Calculated properties

- Sc5GaSb2 (#140): r2SCAN meta-GGA site moments (Ga) -0.06 μB, site moments (Sb) -0.05 μB
- ScPdGa4 (#63): r2SCAN meta-GGA states at the Fermi level 0.25 per eV per atom
- Nb2V2W (Cmcm): r2SCAN meta-GGA resistivity times mean free path along worst axis 21.1 ×10⁻¹⁶ Ω m²
- Sc2Fe2GeSiC (#8): r2SCAN meta-GGA electrons per atom (filled shells, Sc 3d) 1.9, band centre from the Fermi level (filled shells, Sc 3d) -2.40 eV, electrons per atom (filled shells, Fe 3d) 6.8, band centre from the Fermi level (filled shells, Fe 3d) -2.84 eV, electrons per atom (filled shells, Ge 4s) 1.4, band centre from the Fermi level (filled shells, Ge 4s) -9.40 eV